Calculated properties

Q: What does HSEsol give for FrTaCl6 (#15)?
A: The volume is 31 Å³/atom.

Q: What does DFT (PBE) give for Tb2Mo4Al3B6 (R-3m)?
A: The formation energy is -0.6 eV/atom.

Q: What does DFT (r2SCAN) give for GdRh4B (#191)?
A: The volume is 15 Å³/atom.

Task: estimate the hybrid DFT (HSE06) result for KTaB2O6 (#31).
Answer: volume 14 Å³/atom